First-principles data

the Co<sub>2</sub>Pd<sub>2</sub>Ni<sub>3</sub> (010) surface (space group Imm2, No. 44) (slab thickness = 8.8 Å) was studied in SOGGA (remark: doubtful: it includes the strain energy of another functional's geometry), where its surface energy equals 2.6 J/m².
Within WC, Cl<sub>Br</sub> in a sheet of ZrS<sub>2</sub>Br<sub>2</sub> (doped with 25% chlorine) (remark: doubtful: the result may have an error that comes from the set-up or the analysis) is found to have an ionization potential of 6.1 eV.